Computed values

gas-phase dissociative ionization e⁻ + Mo(PhEt)2 → Mo(PhEt) + PhEt⁺ + 2 e⁻, PhEt: ethylbenzene
functional: B2GP-PLYP-D3(BJ)//ωB97X-D3(BJ)
remark: not checked against measurements
0 K thermochemical threshold energy: 12.65 eV